DFT results

We ran PBEsol (partly with r2SCAN force constants) + T-matrix and Boltzmann transport on Al(Zn) in GaInZnO₄ [No. 160] (ordered model, charge +1, no free-carrier scattering, 1e20 defects/cm³, averaged over directions) (remark: the same calculation in r2SCAN missed its lab check on dopants that give free carriers; the defect's scattering is probably a little low; the real, disordered material conducts heat much less well; probably a little high, from the phonon mesh) and found that its decrease in the lattice contribution to the thermal conductivity at room temperature is 8.5 % and its additional thermal resistivity at room temperature is 4.0 m K/kW.

We ran DD-PBE0 on HSE06 geometries on Ptᵢ in β-Si₃N₄ (charge -1, spin 1/2, about C3h symmetry, nucleus: N with 3 Si at 1.72 to 1.76 Å, 2.93 Å from the atom with the most spin, mean of 6 alike) (remark: this charge is never the stable one) and found that its ¹⁴N Fermi contact hyperfine constant is 6.25 MHz, its ¹⁴N dipolar HFCC A_dip (A∥ = A_iso + 2A_dip) is 1.52 MHz, its ¹⁴N quadrupole coupling constant e²qQ/h is -2.31 MHz and its ∫(ρ↑ − ρ↓) dV over the atom's Voronoi cell is 0.034 electrons.

When the reaction O-H* + Ru(EtCp)2 → O-Ru(EtCp)* + EtCpH (Ru(EtCp)2 = bis(ethylcyclopentadienyl)ruthenium) at a full inhibitor layer of (dimethylamino)trimethylsilane (bound by SiMe3(NMe2) + H* → SiC3H9* + C2H7N; 3.4 per nm²), less one molecule per cell, on Si(100)-(2×1), with one OH and one H on each dimer, and every OH on the same side of the row (1.18 nm² cell) is calculated with rev-vdW-DF2//r2SCAN+rVV10 (remark: not checked against measurements), the ΔEr for forming the adsorbed products from the non-interacting reactants is 1.45 eV.

When wurtzite ZnO with Mg on 50% of the cation sites ((0001) film at 0% biaxial strain, one quasi-random Zn24Mg24O48 cell) is calculated with r2SCAN+rVV10 (remark: not checked against measurements), the ε⊥^S (static, E ⊥ c) is 6.69 and the static dielectric constant parallel to c at constant strain, ε∥^S is 7.76.

We ran rev-vdW-DF2 on interstitial nitrogen just below the iridium (111) surface (the most weakly bound atom of an adsorbed layer of 10.3 N atoms/nm² (6 per cell), with the others left on the surface, most stable site 2.15 to 4.3 Å deep) (remark: this method missed its lab check on pure metals; reference state: metastable, as a structure with two adatoms bonded lies lower) and found that its ΔE relative to on-surface N is 1.64 eV.

We ran transition-state theory on ωB97M-V//r2SCAN+rVV10 on the reaction [C2H5O]* + Ru(EtCp)2 → EtCp* + [C2H5O]Ru(EtCp) (Ru(EtCp)2 = bis(ethylcyclopentadienyl)ruthenium) at a full inhibitor layer of ethanol (bound by EtOH + OH* → C2H5O* + H2O; 5.9 per nm²) on amorphous HfO₂ with 6.7 OH/nm² (1.19 nm² cell, gas at 10 Pa) (remark: not checked against measurements; an inhibitor lifts off the surface, over an unknown barrier; from a constrained structure, not a true saddle; one patch of a glass that a learned potential made; the final products' energy is unknown; with estimated vibrations) and found that its log10 of the site-normalized net reaction rate in s⁻¹ at 150 °C, with competing channels neglected is -54.1, its log10 of the site-normalized net reaction rate in s⁻¹ at 250 °C, with competing channels neglected is -44.1 and its log10 of the site-normalized net reaction rate in s⁻¹ at 350 °C, with competing channels neglected is -37.3.

We ran BEEF-vdW on rev-vdW-DF2 geometries on an ordered monolayer of the amine C4H11N (R-NH2 → RNH2*, R = butyl) on clean Co(0001) single-crystal surface (3.81 molecules per nm², 1 per cell) (remark: not checked against measurements; uncertain by about 0.2 μB) and found that its FM slab spin moment difference, coated minus uncoated is -0.2 μB per molecule.

When a V(C)-Hᵢ pair in 4H-SiC [No. 186] (4H polytype, charge +1, on the C site with 4 Si at 1.89 Å, atom: Si with 1 H at 1.73 Å and 3 C at 1.84 to 1.88 Å, 1.7 Å from the defect) is calculated with PBEsol ΔSCF on r2SCAN geometries (remark: such values missed their lab check; the frozen core may make Si's shifts 10 to 20% too large), the Si 2p BE shift referenced to the same crystallographic site in the pristine host is 0.85 eV and the Si 2p core-level shift with respect to the site-averaged pristine bulk value is 0.87 eV.

We ran r2SCAN+rVV10 on one CH4 molecule in organosilicate glass (SiCOH) with one methyl group to three Si (modelled as Si30C10O55H30) (at one cell's lowest site, centred 3.07 Å from the nearest atom of the undisturbed glass, closest contact H to H 2.87 Å, at rest) (remark: the glass is a bond-switching model) and found that its harmonic wavenumber ν̃ of the highest-frequency guest mode in a rigid glass matrix is 3130 1/cm, its 2nd highest harmonic frequency from the guest-only partial Hessian is 3120 1/cm, its 3rd highest harmonic eigenfrequency of the guest with the glass immobilised is 3120 1/cm, its 4th highest harmonic vibrational wavenumber of the guest in the rigid glass is 3000 1/cm, its 5th highest harmonic vibrational wavenumber of the guest in the rigid glass is 1540 1/cm and its 6th highest harmonic vibrational wavenumber of the guest in the rigid glass is 1540 1/cm.

When an O atom (bonded to 3 Ga; 2.87 Å from the defect) at an O vacancy holding two H (charge 0; as two H on metals; the missing O was bonded to 2 In and 1 Ga; nearest metals Ga at 1.8 Å, In at 2.1 Å, In at 2.4 Å, Ga at 3.4 Å and Zn at 3.5 Å) in amorphous indium gallium zinc oxide with an atomic ratio of In:Ga:Zn = 3:1:2 is calculated with DFT-r2SCAN (remark: such values missed their lab check; a learned potential made the glass), the ¹⁷O QCC (C_Q) is 6.11 MHz and the asymmetry parameter η of the electric field gradient tensor is 0.32.

We ran ωB97M-V//ωB97X-D3(BJ) on gaseous GeCl3(OtBu) (name: (tert-butoxy)trichlorogermane) and found that its weight of O-centered 2p orbitals in the vertical-ionization hole orbital is 56 %, its weight of C-centered 2p orbitals in the vertical-ionization hole orbital is 27 %, its weight of Cl-centered 3p orbitals in the vertical-ionization hole orbital is 8 %, its weight of H-centered 1s orbitals in the vertical-ionization hole orbital is 4 % and its r.m.s. radius of the orbital that loses an electron on vertical ionisation is 1.8 Å.

When (2,4-dimethylpentadienyl)(ethylcyclopentadienyl)ruthenium adsorbed on a full inhibitor layer of acetic acid (bound by AcOH + OH* → C2H3O2* + H2O; 3.4 per nm²) on amorphous SiO2 with 4.1 OH per nm² (1.45 nm² cell) is calculated with HSE06-D3(BJ)//r2SCAN+rVV10 (remark: not checked against measurements; crowded by its periodic images; one patch of a glass that a learned potential made; the slab has a lower form), the molecular E_ads, negative for exothermic adsorption is -0.80 eV.

When phosphorus at the coincidence-lattice interface of iridium (111) with the tantalum-terminated (0001) face of WC-type TaN (one solute atom per 1.02 nm², matched at 16:13 surface cells, rotated by 13.9°, TaN strained by 2.7% and 2.7%) is calculated with DFT-r2SCAN (remark: this method missed its lab check; an idealized interface, with no sites tried inside the TaN; the host has moments that may be an artifact; the conductor would break within itself first), the Rice-Wang strengthening energy per solute atom (positive = strengthening, negative = embrittling), solute remaining on the TaN surface is -2.87 eV and the shift in the work of separation per unit interface area due to segregation, for cleavage leaving the solute on TaN is -0.45 J m⁻².

When a full inhibitor layer of pyridine (bound by pyridine → C5H4N* + ½ H2) on clean (111) facet of Pt (1.67 nm² cell, 4.2 molecules per nm²) is calculated with RPBE//r2SCAN+rVV10 (remark: r2SCAN+rVV10 missed its lab check on layers' densities and losses), the mean ΔEr per molecule is 0.28 eV and the re-adsorption reaction energy of the least strongly bound molecule is 1.27 eV.

When bis(cyclopentadienyl)dihydridomolybdenum adsorbed on a full inhibitor layer of acetylacetone (enol) (bound by Hacac → C5H7O2* + ½ H2; 3.3 per nm²), less one molecule per cell, on clean (110) facet of Mo (1.54 nm² cell) is calculated with transition-state theory on rev-vdW-DF2//r2SCAN+rVV10 (remark: not checked against measurements; with estimated vibrations), the kB T² d ln k_des/dT for molecular desorption at 250 °C is 0.58 eV, the log10 of the molecular desorption rate constant in s⁻¹ at 150 °C is 10.1, the log10 of the molecular desorption rate constant in s⁻¹ at 250 °C is 11.5 and the log10 of the molecular desorption rate constant in s⁻¹ at 350 °C is 12.3.

When the conversion of adsorbed NH₃ and adsorbed chlorine into adsorbed NH₂ and adsorbed HCl on Al/Co-terminated CoAl(110) is calculated with rev-vdW-DF2 (remark: this method missed its lab check), the activation barrier with respect to the separately adsorbed reactants is 1.72 eV.

We ran scalar-relativistic PBE0 on an isolated pair of neutral Zn and Kr atoms (lowest electronic state found, relative to the separate atoms) (remark: not checked against measurements) and found that its two-body interaction energy at 3.25 Å separation is 0.091 eV and its two-body interaction energy at 3.5 Å separation is 0.037 eV.

We ran DD-PBE0 on HSE06 geometries on a V(O)-V(O) pair in ZrHfO₄ [No. 7] (polar orthorhombic phase, Hf and Zr in alternate (001) planes, charge -1, spin 1/2, on the O site with 2 Hf and 2 Zr at a mean 2.19 Å and the O site with 2 Hf and 2 Zr at a mean 2.19 Å, about C1 symmetry, nucleus: O with 2 Zr at 2.02 to 2.19 Å and 1 Hf at 2.09 Å, 3.6 Å from the atom with the most spin) (remark: this charge is never the stable one) and found that its a_iso(¹⁷O) is -8.31 MHz, its ¹⁷O dipolar hyperfine coupling T (A∥ = a_iso + 2T) is -1.70 MHz, its ¹⁷O quadrupole coupling constant is 1.63 MHz and its ∫(ρ↑ − ρ↓) dV over the atom's Voronoi cell is 0.026 electrons.

When gaseous Ru(chd)(CO)3 (name: tricarbonyl(1,3-cyclohexadiene)ruthenium) is calculated with ωB97M-V//ωB97X-D3(BJ), the weight of C-centered 2p orbitals in the vertical-ionization hole orbital is 46 %, the weight of Ru-centered 4d orbitals in the vertical-ionization hole orbital is 33 %, the weight of C-centered 2s orbitals in the vertical-ionization hole orbital is 9 %, the weight of O-centered 2p orbitals in the vertical-ionization hole orbital is 6 % and the r.m.s. radius of the orbital that loses an electron on vertical ionisation is 1.9 Å.

We ran r2SCAN ΔSCF on HSE06 geometries on a Si atom (bonded to 4 Si at 2.39 to 2.61 Å; 2.4 Å from the defect's centre; 2.3 Å into the Si from the interface) at a Si vacancy with added 2 H (charge 0; 4.3 Å into the Si from the interface) in a stack of Si₃N₄ on (001)-oriented Si (remark: atoms' shifts narrowly missed their lab check; one small model of the interface; the frozen core made Si's shifts 12% too large in test molecules) and found that its Si 2p core-level shift (CLS) referenced to the same atom in the defect-free cell is 0.18 eV.

We ran r2SCAN + T-matrix and Boltzmann transport on B(In) in InP (neutral, 1e20 defects/cm³) (remark: this method missed its lab check) and found that its phonon thermal conductivity at 200 K is 35.4 W/m-K, its phonon thermal conductivity at 400 K is 20.7 W/m-K and its phonon thermal conductivity at 600 K is 14.5 W/m-K.

We ran DFT-r2SCAN on a V(N)-Hᵢ pair in GaN (net spin 0 μB at charge +2 and 1 μB at charge +1) (remark: one charge is never the lowest (negative U); one vibration describes it poorly; such values missed their lab check) and found that its Huang–Rhys factor in charge state +2, starting from the geometry of charge state +1 is 33, its effective harmonic phonon energy of the q = +2 potential energy curve in the +2/+1 configuration coordinate diagram is 33 meV, its effective harmonic phonon energy of the q = +1 potential energy curve in the +2/+1 configuration coordinate diagram is 40 meV and its emission bandwidth at 0 K for hole capture by a center of charge +1 is 0.46 eV.

We ran PBE0-D3(BJ)//ωB97X-D3(BJ) on the gas-phase dissociative ionization e⁻ + SnFCl3 → SnCl3 + F⁺ + 2 e⁻ (remark: not checked against measurements) and found that its thermodynamic threshold (T = 0 K) is 21.85 eV.

When an N atom (in NH2; bonded to 2 H, and to 2 Ru of the surface; one of 2 alike) of the adsorbed product of the step N2H4 → NH2* + NH2* (N2H4 dissociates at its N-N bond) on uncovered (0001) face of ruthenium (coverage 0.99 per nm²) is calculated with RPBE ΔSCF on r2SCAN+rVV10 geometries (remark: the product may have lower forms), the N 1s binding energy (referenced to the Fermi level, calibrated to one measured line) is 398.06 eV.